Simulation summary

Within transition-state theory on rev-vdW-DF2//r2SCAN+rVV10, the etch step (*O)3Si(OH) + HCl(g) → (*O)3SiCl + H2O(g) (HCl replacing OH) on amorphous SiO2 with an OH coverage of 4.1 nm⁻² (at a site where one Si atom starts bonded to O at 1.59, O at 1.61, O at 1.64, O at 1.65 Å, 1.45 nm² cell) (remark: r2SCAN+rVV10 missed its lab check on barriers; a lower path may exist; one patch of a glass that a learned potential made; one site of one small amorphous model; the surface is metastable, as it has a lower form) is found to have a log10(rate/s⁻¹) per free site, from the gas at 1 Torr and 25 °C of -15.1, a log10(rate/s⁻¹) per free site, from the gas at 1 Torr and 250 °C of -7.5, a log10(rate/s⁻¹) per free site, from the gas at 1 Torr and 600 °C of -3.4, a log10 of the surface reaction rate constant in s⁻¹ at 25 °C, from the adsorbed state of -12.4, a log10 of the surface reaction rate constant in s⁻¹ at 250 °C, from the adsorbed state of -1.7 and a log10 of the surface reaction rate constant in s⁻¹ at 600 °C, from the adsorbed state of 4.0. Within transition-state theory on HSE06-D3(BJ)//r2SCAN+rVV10, the reaction SiH2Cl2(g) → SiHCl2* + H* (dissociative adsorption) at the two atoms of one dimer (bare Si and bare Si) on clean Si(001)-(2×1) with a subsurface As atom under the reaction site (2.36 nm² cell) (remark: r2SCAN+rVV10 missed its lab check on barriers; its electronic state is in doubt) is found to have a log10(rate/s⁻¹) per free site from the gas at 1 Torr, 400 °C of 2.1, a log10(rate/s⁻¹) per free site from the gas at 1 Torr, 600 °C of 2.0, a log10(rate/s⁻¹) per free site from the gas at 1 Torr, 800 °C of 1.9, a log10(rate/s⁻¹) per free site from the gas at 1 Torr, 1000 °C of 1.9, a log10 of the surface reaction rate constant in s⁻¹, starting from the adsorbed state, at 400 °C of 10.0 and a log10 of the surface reaction rate constant in s⁻¹, starting from the adsorbed state, at 600 °C of 10.5. Within transition-state theory on rev-vdW-DF2//r2SCAN+rVV10, the etch step (*Ge)2(*GeCl)GeCl + HCl(g) → (*Ge)(*GeCl)GeCl2 + *GeH (HCl breaking the Ge-Ge back bond) on Ge(100)-(2×1):Cl with one Cl on each dimer atom (1.28 nm² cell) (remark: r2SCAN+rVV10 missed its lab check on barriers) is found to have a log10(rate/s⁻¹) per free site, from the gas at 1 Torr and 25 °C of -19.0, a log10(rate/s⁻¹) per free site, from the gas at 1 Torr and 250 °C of -9.7, a log10(rate/s⁻¹) per free site, from the gas at 1 Torr and 600 °C of -4.6 and a log10 of the surface reaction rate constant in s⁻¹ at 25 °C, from the adsorbed state of -12.5. Within transition-state theory on HSE06-D3(BJ)//r2SCAN+rVV10, the reaction SiH2Cl2(g) → SiHCl2* + H* (dissociative adsorption; SiHCl2 goes to the Ge atom and H to the Si atom) at the two atoms of one dimer (bare Si and bare Ge) on clean Si(001)-(2×1) (2.36 nm² cell) (remark: r2SCAN+rVV10 missed its lab check on barriers) is found to have a log10(rate/s⁻¹) per free site from the gas at 1 Torr, 400 °C of 2.5, a log10(rate/s⁻¹) per free site from the gas at 1 Torr, 600 °C of 2.2, a log10(rate/s⁻¹) per free site from the gas at 1 Torr, 800 °C of 2.1, a log10(rate/s⁻¹) per free site from the gas at 1 Torr, 1000 °C of 2.1, a log10 of the surface reaction rate constant in s⁻¹, starting from the adsorbed state, at 400 °C of 8.9 and a log10 of the surface reaction rate constant in s⁻¹, starting from the adsorbed state, at 600 °C of 9.5. The etch step (*Si)(*SiH)2SiH + HCl(g) → (*Si)(*SiH)2SiCl + H2(g) (HCl replacing H) on H/Si(110) at a coverage of one H on every top-layer Si atom (1.25 nm² cell) was studied in transition-state theory on HSE06-D3(BJ)//r2SCAN+rVV10 with a ωB97M-V cluster correction (remark: r2SCAN+rVV10 missed its lab check on barriers), where its log10(r/s⁻¹) for barrier crossing per vacant site from the gas at 1 Torr and 25 °C equals -20.7, its log10(r/s⁻¹) for barrier crossing per vacant site from the gas at 1 Torr and 250 °C equals -10.3, its log10(r/s⁻¹) for barrier crossing per vacant site from the gas at 1 Torr and 600 °C equals -4.7 and its log10 k (k in s⁻¹, reaction from the adsorbed state, 25 °C) equals -13.7. The reaction H(g) + F* → HF(g) (abstraction by a radical) at a surface C atom on otherwise hydrogen-covered (000-1) face of 4H-SiC (a neighbouring C bears H, 0.98 nm² cell) was studied in transition-state theory on HSE06-D3(BJ)//r2SCAN+rVV10 (remark: r2SCAN+rVV10 missed its lab check on barriers), where its log10(r/s⁻¹) per free site from the gas at 1 Torr and 1100 °C equals 3.9, its log10(r/s⁻¹) per free site from the gas at 1 Torr and 1350 °C equals 4.3 and its log10(r/s⁻¹) per free site from the gas at 1 Torr and 1600 °C equals 4.6. Within transition-state theory on r2SCAN+rVV10, the ligand transfer F* + GeCl4 → Cl* + GeFCl3, which hands Cl to a top Al atom (originally bonded to 3 O and 3 F) on fluorinated α-Al2O3 (0001) surface with an F coverage of 15.3 nm⁻² (1.37 nm² cell) (remark: this method missed its lab check on barriers; a lower path may exist; a surface atom is also pulled from its site) is found to have a log10(rate/s⁻¹) per free site, from the gas at 1 Torr and 150 °C of -36.0, a log10(rate/s⁻¹) per free site, from the gas at 1 Torr and 250 °C of -28.8, a log10(rate/s⁻¹) per free site, from the gas at 1 Torr and 350 °C of -23.8, a log10 of the surface reaction rate constant in s⁻¹ at 150 °C, from the adsorbed state of -27.9, a log10 of the surface reaction rate constant in s⁻¹ at 250 °C, from the adsorbed state of -20.1 and a log10 of the surface reaction rate constant in s⁻¹ at 350 °C, from the adsorbed state of -14.9. The etch step (*N)2(*NH)Si(NH2) + HBr(g) → (*N)2(*NH)SiBr + NH3(g) (HBr replacing NH2) on β-Si3N4(0001) with 6.0 NH2 and 6.0 NH per nm² (1.50 nm² cell) was studied in transition-state theory on ωB97M-V//r2SCAN+rVV10 (remark: r2SCAN+rVV10 missed its lab check on barriers; a higher saddle may lie on the way; the saddle covers only a later part of the step), where its log10(rate/s⁻¹) per free site, from the gas at 1 Torr and 25 °C equals -13.6, its log10(rate/s⁻¹) per free site, from the gas at 1 Torr and 250 °C equals -6.6, its log10(rate/s⁻¹) per free site, from the gas at 1 Torr and 600 °C equals -2.9, its common logarithm of k in s⁻¹ from the starting state of the path, 25 °C equals -18.8, its common logarithm of k in s⁻¹ from the starting state of the path, 250 °C equals -5.1 and its common logarithm of k in s⁻¹ from the starting state of the path, 600 °C equals 2.3. Within transition-state theory on r2SCAN+rVV10, the reaction SiHCl3(g) → SiHCl2* + Cl* (dissociative adsorption; SiHCl2 goes to the Sn atom and Cl to the Si atom) at the two atoms of one dimer (bare Si and bare Sn) on 2×1-reconstructed Si(001), otherwise H-terminated (2.36 nm² cell) (remark: this method missed its lab check on barriers) is found to have a log10(rate/s⁻¹) per free site from the gas at 1 Torr, 400 °C of 0.2, a log10(rate/s⁻¹) per free site from the gas at 1 Torr, 600 °C of 0.5, a log10(rate/s⁻¹) per free site from the gas at 1 Torr, 800 °C of 0.7, a log10(rate/s⁻¹) per free site from the gas at 1 Torr, 1000 °C of 0.8, a log10 of the surface reaction rate constant in s⁻¹, starting from the adsorbed state, at 400 °C of 8.5 and a log10 of the surface reaction rate constant in s⁻¹, starting from the adsorbed state, at 600 °C of 9.3. The etch step *Ga + *OH + HF(g) → *Ga-F + H2O(g) (HF turning OH into H2O) on GaN(10-10) with coadsorbed OH (one on each surface Ga) and H (one on each surface N) (0.99 nm² cell) was studied in transition-state theory on rev-vdW-DF2//r2SCAN+rVV10 (remark: not checked against measurements; the products lie above the transition state), where its log10(r/s⁻¹) for barrier crossing per vacant site from the gas at 1 Torr and 600 °C equals 4.9, its log10 k (k in s⁻¹, reaction from the adsorbed state, 25 °C) equals 8.7, its log10 k (k in s⁻¹, reaction from the adsorbed state, 250 °C) equals 10.2 and its log10 k (k in s⁻¹, reaction from the adsorbed state, 600 °C) equals 11.0.